Calculated properties

- wurtzite AlN (P63mc), Ir on Al's site, charge -1, spin 3/2, about C3v symmetry, nucleus: Al with 4 N at 1.88 to 1.90 Å, 5.3 Å from the atom with the most spin, mean of 6 alike: DD-PBE0 on HSE06 geometries (remark: the isotropic part lacks core polarization) ²⁷Al Fermi contact coupling A_iso 1.10 MHz, ²⁷Al anisotropic hyperfine constant b (A∥ = a + 2b) 0.16 MHz